We ran MACE-MPA-0 (machine-learned potential) on Heusler VNi2Al and found that its V/N is 12 Å3/atom.

When Mg6Ga2N (Fm-3m) is calculated with PBEsol, the V/N is 18 Å3/atom.

We ran PET-OMat-S (machine-learned potential) on HfTiMoZn (P4mm, #99) and found that its V/N is 17 Å3/atom.

We ran PET-OMAD-S (machine-learned potential) on Sc4AlN5 (I4/m, #87) and found that its V/N is 11 Å3/atom.

We ran r2SCAN on In4AlP4Sb (R3m, #160) and found that its V/N is 26 Å3/atom.

We ran PET-OMAD-S (machine-learned potential) on AlTe (Fm-3m, #225) (under uniaxial strain of -1.5% in the [001] direction) and found that its V/N is 24 Å3/atom.

When Hg4Se2STe (Amm2) is calculated with PBEsol, the V/N is 29 Å3/atom.

We ran mBEEF on FrNa4Br5 (Immm, #71) and found that its V/N is 32 Å3/atom.